Computed values

At the r2SCAN+rVV10 level, Ga_1 on Hf(0001) (remark: this method missed its lab check on barriers; the slab's magnetism may be an artefact) shows a hopping diffusion barrier in the easiest direction of 0.279 eV.

At the r2SCAN ΔSCF on r2SCAN+rVV10 geometries level, a Mo atom (bonded to 2 O and 2 Cl, and to 2 O of the surface) of intact adsorbed MoO2Cl2 on hydroxylated hexagonal La2O3(0001) with a surface OH concentration of 10.0 × 10¹⁴ cm⁻² (coverage 0.83 per nm²) (remark: its lab check passed, but had no case like this; one of several forms of this termination; the surface is metastable, as it has a lower form; partly dissociated, with a bond stretched by over 18%; its calibration, in a metal, may not carry over; a bond of the surface opens; a little less sure, as it converged slowly; less sure for a transition metal in a compound) shows a core-level Mo 3d5/2 binding energy (from the vacuum level of the adsorbate-free surface, calibrated to one measured line) of 235.96 eV.

At the DD-r2SCAN + one-dimensional multiphonon theory with HSE06 coupling level, the complex formed by a tin atom occupying a gallium lattice site and a manganese atom occupying a gallium lattice site in wurtzite GaN (net spin 4 μB at charge +1 and 5 μB at charge 0) (remark: from an extrapolated curve; such values missed their lab check badly, and real capture can be far faster) shows a direct multiphonon capture cross-section at 300 K (hole capture at charge 0) of 1.4e-17 cm².

At the rev-vdW-DF2 level, the surface step Al(CH3)3F* → Al(CH3)2F* + CH3* on Al-terminated ZrAl3(110) with the D0₂₃ structure (remark: this method missed its lab check; no saddle was found on the path) shows an energy of the proposed path's top above the adsorbed reactant of 0.24 eV.